Computed values

orthorhombic dinickel silicide, Au_Ni (site 2 of 2), Au doping level: 12.5%
functional: DFT (PBEsol)
density of states within about 0.4 eV of the Fermi level: 0.426 states/eV per atom

titanium(IV) selenide (TiSe2), free-standing 2D crystal
functional: DFT (PBEsol)
density of states within about 0.4 eV of the Fermi level: 0.282 states/eV per atom